DFT results

r2SCAN on HSE06 geometries gives C on O's site next to interstitial Li in monoclinic HfO2 [P21/c] (charge 0, spin 1/2, on the O site with 4 Hf at a mean 2.20 Å, about C1 symmetry, nucleus: O with 4 Hf at 2.12 to 2.28 Å, 2.72 Å from the atom with the most spin) a ¹⁷O quadrupole coupling constant of 0.72 MHz and a site spin magnetisation (Voronoi-cell integration) of 0.026 electrons.